{"formula": "polar orthorhombic (Pca21) ZrO2 with Ge on 3.12% of the cation sites and uncompensated vacancies on 3.12% of the O sites", "case": "stress-free, one quasi-random Zr31GeO62 cell", "xc": "r²SCAN+rVV10", "mean Bader charge of Ge [e]": 0.37, "mean Bader charge of Zr [e]": 2.68, "mean Bader charge of O [e]": -1.34}
{"formula": "antipolar orthorhombic (Pbca) ZrO2 with Ge on 18.8% of the cation sites", "case": "stress-free, one quasi-random Zr26Ge6O64 cell", "xc": "r²SCAN+rVV10", "mean Bader charge of Ge [e]": 2.52, "mean Bader charge of Zr [e]": 2.69, "mean Bader charge of O [e]": -1.33}
{"formula": "antipolar orthorhombic (Pbca) ZrO2 with Ge on 6.25% of the cation sites", "case": "clamped to the polar phase's (111) plane at 0% biaxial strain, in its own lowest orientation, one quasi-random Zr30Ge2O64 cell", "xc": "r²SCAN+rVV10", "mean Bader charge of Ge [e]": 2.48, "mean Bader charge of Zr [e]": 2.69, "mean Bader charge of O [e]": -1.34}